Simulation summary

Formula  System  Functional  Remark  Result
amorphous InGaZnO4 of low density (5.53 g/cm³)  O atom (bonded to 2 In and 1 Ga at 1.83 to 2.14 Å), defect-free, quenched sample 5  HSE06 on r2SCAN geometries  such values missed their lab check; a learned potential made the glass  C_Q(¹⁷O) 3.96 MHz
low quartz (SiO2)  B_Si defect, charge 0, spin 1/2, about C1 symmetry, nucleus: B with 3 O at 1.37 Å, part of the defect, 2.39 Å from the atom with the most spin  DFT-HSE06  in a test radical the isotropic part was over 25% off the all-electron value  smallest-magnitude principal value of the ¹¹B hyperfine tensor -1.41 MHz; intermediate-magnitude principal value of A(¹¹B) -1.75 MHz; largest-magnitude principal value of the ¹¹B hyperfine tensor 2.59 MHz; core contribution to A_iso(¹¹B) 0.08 MHz